Computed values

Crystal & Space group & System & expt. & Theory & Theoretical Eg [eV] \\
\hline
Rb2Ra2S2O & Cm & - & - & r2SCAN+D4 & 1.56 \\
La8Se3S9 & Pm & - & - & HSE06 & 1.55 \\
InGaSb2O8 & P-1 & - & - & PBEsol & 0.92 \\
SnTe & Pnma & at 2 GPa & SnTe (phase not stated) at ambient pressure: band gap 0.3 eV (4 K, approximate) & r2SCAN+rVV10 & 0.00 \\